Calculated properties

crystal & system & functional & remark & Bader charge on the attacked Ge atom [e] & q_Bader(leaving Ge) [e] & QTAIM charge of the molecule's attacking H atom [e] & Bader charge of the transferred hydrogen [e] \\
\hline
GeSe (amorphous) & reaction Ge-Ge + H2 → Ge-H + H-Ge of one molecule with one Ge-Ge bond, at one 2.52 Å bond picked as typical, with the attacked Ge bonded to 4 Ge, and the leaving Ge to 2 Se and 2 Ge at angles of 85°, 114° and 120° to the bond, with the molecule beside it, before it reacts & r²SCAN+rVV10 & a learned potential made the glass & 0.08 & 0.54 & -0.02 & -0.02 \\